Calculated properties

| crystal | space group | theory | theoretical E_gap [eV] |
|---|---|---|---|
| Tl2Cu2GeTe4 | Fmm2 | HSE06 | 0.60 |